At the DFT (r2SCAN) level, a neutral Ge-on-Si antisite (site 8 of 9) in SnGe4Si9 (R3m) (42-atom cell, from the pure elements) shows an E<sub>f</sub> of 0.0 eV.
At the MVS level, substitutional Bi on the P site (Bi<sub>P</sub>) in Ca<sub>5</sub>SbP<sub>2</sub> (Fmmm) (1 of 8 replaced) shows a D(E) averaged from about 0.4 eV below to about 0.4 eV above E<sub>F</sub> of 0.276 states/eV per atom.
At the DFT-PBEsol level, Ca2Al2SiGeO8F2 (C2) shows a volume per atom of 11 A^3/atom.
At the DFT (r2SCAN) level, Nb<sub>6</sub>Co<sub>2</sub>BiSb (Pm) shows a bulk modulus B<sub>0</sub> of 148 GPa.
At the GLLB-SC level, HfZr4PtS12 (C2/m) shows a harmonic average of the effective mass of holes over crystal directions of 1.021 m0.
At the PBEsol+DMFT level, a neutral vacant Mg site (Va<sub>Mg</sub>) in MgMnO<sub>2</sub> (C2/m) (cell size N<sub>atoms</sub> = 32) shows a largest long-lived d-shell local moment in the paramagnetic state of 4.843 μ_B and an instantaneous d-shell moment (maximum over sites) of 4.858 μ_B.
According to DFT (r2SCAN), the (100) surface of IrPdGe<sub>2</sub> (Pmn2<sub>1</sub>) (7.3 Å slab) has a mean distance to the closest neighbouring atom of 2.424 Å, a vertical distance between the film's topmost and bottommost nuclei of 5.528 Å and a min. internuclear distance of 2.402 Å.
According to HISS, the (11-20) surface of SrAgP (P6<sub>3</sub>/mmc) (4.4 Å slab) has a theoretical band gap of 1.2 eV.
According to DFT (r2SCAN), the (100) surface of Pd<sub>8</sub>SnAs<sub>2</sub> (P-1) (13.4 Å slab) has an electron work function of 4.8 eV.
According to PET-OMat-S (machine-learned potential), Pd substituting for Rh (11-fold site) in ZrRh5Si (P4/mmm) (1 in 20) has a ΔE<sub>sub</sub> of -0.1 eV.
At the DFT (LDA) level, a two-dimensional crystal of YTeBr (Pmmn) (layer count 1) shows an EA of 4.3 eV.
According to r2SCAN+D3(BJ), InGa5Te3Se3 (Cm) has a unit cell dimension a of 17.15 Å, a b-axis lattice constant of 3.968 Å, a cell length c of 10.42 Å, a crystal density of 5.239 g/cm³, a mean distance to the closest neighbouring atom of 2.512 Å and an interaxial angle β in the conventional cell of 104.3 degrees.
According to DFT-PBEsol, Ti substituting for Cu in CuO (P42/mmc) (1 in 16) has a D(E) averaged from about 0.4 eV below to about 0.4 eV above E<sub>F</sub> of 0.579 states/eV per atom and a maximum local spin moment of 0.216 μ_B.
At the DFT (r2SCAN) level, substitutional vanadium on the Cr site in CrNi<sub>7</sub> (P4/mmm) (1 of 4 replaced) (remark: doubtful) shows a D(E) averaged from about 0.4 eV below to about 0.4 eV above E<sub>F</sub> of 1.248 states/eV per atom, a spin polarization near the Fermi level of -28.03 %, a total spin magnetic moment of the cell of 19.39 μ_B and a maximum local spin moment of 2.436 μ_B.
According to PET-OMat-S (machine-learned potential), neutral Pd on the Mg site (Pd<sub>Mg</sub>) (site 1 of 3) in Mg<sub>2</sub>Pd<sub>3</sub>Sb (P-3m1) (relative to the pure elements, supercell of 36 atoms) has an E<sub>f</sub> of 0.7 eV.
At the HSE12s level, the (001) surface of YRu4P2 (P42/mnm) (9.4 Å film) shows a theoretical band gap of 0.0 eV.